compound & system & method & remark & result \\
\hline
silicon nitride wet-etch step in which aqueous F⁻ with NH₄⁺ breaks the Si-N bond of the model cluster Si(NHSiH₃)₂(OH)-NHSiH₃ & reactants plus 3 explicit H2O, preformed etchant complex conc. 1 M, associative mechanism & PBE0-D3(BJ)/SMD//B3LYP-D4 & this method missed its lab check; ωB97M-V's Si-N barriers are far below those from measured etch rates & Gibbs energy barrier at 25 °C (largest rise from the reactants or any minimum reached first) 49.0 kJ/mol; log10 of the Eyring rate per bond in s⁻¹ (25 °C, 1 mol/L of preassociated etchant) 4.2 \\
a-InGaZnO₄ (cooling rate 3 K/ps) & Ga atom (neighbours O at 1.87, 1.91, 1.92 and 1.99 Å; H at 1.80 Å; nearest metal Zn at 2.84 Å; 1.8 Å from the defect) at interstitial H (charge -1; as H on metal; nearest metals Ga at 1.8 Å, In at 1.9 Å, Ga at 2.6 Å, In at 2.8 Å and Zn at 3.5 Å) & HSE06 on r²SCAN geometries & such values missed their lab check; a learned potential made the glass; usually not the lowest form at this charge; includes a lasting rearrangement of the glass & quadrupole coupling C_Q of ⁷¹Ga 12.2 MHz; field-gradient asymmetry η 0.77 \\
ZrO2/SiO2 on Si(001) & O atom (bonded to 1 H at 0.99 Å and 2 Si at 1.79 to 1.80 Å; bonded to the added H; at the Si/SiO2 interface at the channel's upper face) at interstitial H (charge +1; 1.0 Å into the amorphous SiO2 from the Si/SiO2 interface at the channel's upper face) in a stack & HSE06 ΔSCF & atoms' shifts narrowly missed their lab check; one small model of the interface & core-level O 1s binding-energy shift (relative to the same atom without the defect) 2.85 eV \\
La₂O₃ (0001) (hexagonal, hydroxylated, 10.0 OH/nm²) & reaction O-H* + ZnEt2 → O-ZnEt* + C2H6 (first ligand exchange), A = 1.20 nm² per surface cell & r²SCAN+rVV10 & not checked against measurements & adsorption energy before reaction (negative if bound) -1.28 eV; reaction energy (from the separated reactants to the separated products) -1.72 eV; reaction energy (from the separated reactants to the adsorbed products, before desorption) -2.09 eV; desorption energy of the gaseous product 0.37 eV \\
zinc-blende GaAs & B_Ga–Hᵢ center, charge 0, spin 1/2, about C3v symmetry, nucleus: Ga with 4 As at 2.45 to 2.46 Å, 10.49 Å from the atom with the most spin, mean of 3 alike & r²SCAN on HSE06 geometries & the isotropic part lacks core polarization; in a test radical the isotropic part was over 25% off the all-electron value & isotropic ⁶⁹Ga hyperfine coupling a 7.60 MHz; axial ⁶⁹Ga hyperfine coupling b (A∥ = a + 2b) 0.20 MHz \\
Be-Zr co-doped wurtzite AlN with 12.5% Be and 12.5% Zr on the cation sites & zero external stress, single Al₃₆Be₆Zr₆N₄₈ SQS cell, concerted ferroelectric switching via layered hexagonal geometry & LDA & the same calculation in r2SCAN+rVV10 missed its lab check; real films switch at far lower fields & intrinsic coercive field from the path's steepest slope (forward) 17.2 MV/cm; intrinsic coercive field from the path's steepest slope (backward) 17.3 MV/cm \\
Ru(cyclo[CH₂CHCHCHCHCH])(CO)₃* → Ru(CO)₃* + cyclo[CH₂CHCHCHCHCH]* on the Al/Ru-terminated RuAl(110) surface & - & harmonic transition-state theory on RPBE//rev-vdW-DF2 & an earlier saddle may be higher & log10 of the backward rate constant in s⁻¹ (300 °C, per site at unit coverages) 5.7 \\
m-HfO₂ & Ta_Hf–Y_Hf center, charge 0, atom: Ta with 7 O at 1.91 to 2.21 Å, part of the defect & r²SCAN ΔSCF & such values missed their lab check, which had only other elements; the frozen core may make Ta's shifts 10 to 20% too large & core-level Ta 4f binding-energy shift (relative to Ta on Hf's site at charge +1) -0.29 eV; initial-state part of the Ta 4f shift (relative to Ta on Hf's site at charge +1) -0.31 eV; final-state (screening) part of the Ta 4f shift (relative to Ta on Hf's site at charge +1) 0.02 eV \\